Calculated properties

[DFT (LDA)] CrCo4Al3 [P4/mmm]: magnetic moment per atom = 0.38 μ_B/atom
[DFT-r2SCAN] Sr2FeMoO6 [P4/mmm], P4/mmm order with 67% unlike pairs (remark: doubtful): magnetic moment per atom = 0.40 μ_B/atom [experiment: Sr2FeMoO6 (double perovskite, I4/m): saturation moment per atom 0.36 μB]
[DFT-HSE06] rutile vanadium dioxide, AFM ↑↓↑↓: magnetic moment per atom = 0.00 μ_B/atom
[DFT-PBEsol] CoPd5 [R32], under 6 GPa: magnetic moment per atom = 0.64 μ_B/atom
[v2-sregTM] SmFe2C2 [I4/mmm], +1.5% biaxial strain in the (100) plane: magnetic moment per atom = 1.04 μ_B/atom
[DFT-PBEsol] SmCo3B2 [P6/mmm], uniaxial strain ∥ [0001]: -2.4%: magnetic moment per atom = 0.80 μ_B/atom [experiment: unstrained SmCo3B2 (P6/mmm): saturation moment per atom 0.0297 μB]
[DFT-HSE06] LiFeSe2 [R-3m]: magnetic moment per atom = 1.25 μ_B/atom
[rSCAN] MnAuLi [I4mm]: magnetic moment per atom = 1.38 μ_B/atom